DFT results

Compound	Symmetry	Theory	Result
HgSb<sub>2</sub>	#98	r2SCAN+D4	magnetic moment per atom 0.00 μB per atom
TiGeNbTe<sub>4</sub>	#160	r2SCAN+rVV10	mean atomic volume 26.7 Å^3/atom
Cu<sub>2</sub>GeO<sub>5</sub>	#6	DFT-r2SCAN	formation energy from the elements -1.03 eV/atom
Nb<sub>8</sub>Fe<sub>7</sub>CoSb<sub>8</sub>	#216	DFT-r2SCAN	density ρ 8.65 g cm⁻³; energy relative to competing phases 22 meV atom⁻¹; cohesive energy per atom 4.80 eV/atom; electronic density of states at the Fermi level N(E<sub>F</sub>) 0.37 per eV per atom
Cu5FeRh6O13	P-6m2	r2SCAN+U	density ρ 6.84 g cm⁻³; energy relative to competing phases 13 meV atom⁻¹
Fe3O2F5	Cc	r2SCAN+U	formation energy from the elements -2.30 eV/atom
MgAl<sub>2</sub>Se<sub>4</sub>	#6	r2SCANh	calculated smallest valence-to-conduction band separation at the same k-point 2.27 eV; density ρ 3.66 g cm⁻³; energy relative to competing phases 61 meV atom⁻¹
ScHfSi	P4/nmm	DFT-r2SCAN	formation energy from the elements -0.62 eV/atom